Computed values

When orthorhombic HfMoTiN3 (Imm2) is calculated with DFT-PBEsol, the formation enthalpy is -1.44 eV/atom.
When hexagonal DyTbMn8C2 (P6/mmm) is calculated with DFT-PBE, the formation enthalpy is -0.05 eV/atom.